First-principles data

At the GGA-PBEsol level, Nb2Te3 (C2/m) shows an enthalpy of formation of -0.5 eV/atom.

According to GGA-PBEsol, GaZr3C (Cmcm) has an enthalpy of formation of -0.7 eV/atom.

At the mBEEF level, Pb5SSe3Te (Cm) (remark: doubtful: it includes the strain energy of another functional's geometry) shows an enthalpy of formation of -0.5 eV/atom.

According to HSE, Al3Cu2Sr4 (C2/m) (remark: doubtful: it includes the strain energy of another functional's geometry) has an enthalpy of formation of -0.1 eV/atom.

According to r2SCAN+rVV10, WOBr2I2 (C2/m) has an enthalpy of formation of -1.1 eV/atom.

According to optB88-vdW, Ga2Au4Y3 (C2/m) (remark: doubtful: it includes the strain energy of another functional's geometry) has an enthalpy of formation of -0.9 eV/atom.

According to GGA-PBEsol, Al2CuPtRu2 (P4/mmm) has an enthalpy of formation of -0.4 eV/atom.

At the HSE level, Ga3NPSb (P3m1) (remark: doubtful: it includes the strain energy of another functional's geometry) shows an enthalpy of formation of 0.0 eV/atom.

Experimentally, Ge3N4 (phase not stated) has a formation enthalpy of -61.9 kJ/mol (298 K). At the MACE-MPA-0 (machine-learned potential) level, α-Ge3N4 shows an enthalpy of formation of -0.1 eV/atom.

According to PET-OMat-S (machine-learned potential), V4CoRu3 (Im-3m) has an enthalpy of formation of -0.2 eV/atom.

According to HSE, CdCu2SiSe3Te (Cm) has an enthalpy of formation of -0.5 eV/atom.

According to SevenNet-l3i5 (machine-learned potential), Zr2TiHfSe2O10 (Cm) (remark: doubtful: it includes the strain energy of another functional's geometry) has an enthalpy of formation of -2.1 eV/atom.

At the r2SCAN+rVV10 level, TiZrSe2S2 (P2/m) (remark: doubtful: it includes the strain energy of another functional's geometry) shows an enthalpy of formation of -1.6 eV/atom.

At the HSE level, Os2U (P63/mmc) (remark: doubtful: it includes the strain energy of another functional's geometry) shows an enthalpy of formation of -0.1 eV/atom.

According to r2SCAN+rVV10, Sn3Ge5Se8 (Cm) has an enthalpy of formation of -0.3 eV/atom.

At the r²SCAN level, Ga3Al3Ag8 (Pm) shows an enthalpy of formation of 0.0 eV/atom.

According to MACE-MPA-0 (machine-learned potential), IrBa3O6 (C2/m) has an enthalpy of formation of -2.1 eV/atom.

At the r2SCAN+rVV10+SOC level, AlNbZrC (P-3m1) shows an enthalpy of formation of -0.7 eV/atom.

According to GGA-PBEsol, Ga5AlP5Sb (Pmm2) has an enthalpy of formation of -0.3 eV/atom.

At the DFT-LDA level, Hg5SeTe4 (I-4) (remark: doubtful: it includes the strain energy of another functional's geometry) shows an enthalpy of formation of -0.2 eV/atom.

At the HSE level, MoLu2O6 (I-42m) shows an enthalpy of formation of -2.9 eV/atom.

At the r²SCAN level, Zn2Mg2Hg2SSe5 (Cm) shows an enthalpy of formation of -0.8 eV/atom.

At the HSE level, YLaSeS (R3m) (remark: doubtful: it includes the strain energy of another functional's geometry) shows an enthalpy of formation of -2.2 eV/atom.

According to MACE-MPA-0 (machine-learned potential), Cu2Au8Mn (C2/m) has an enthalpy of formation of 0.0 eV/atom.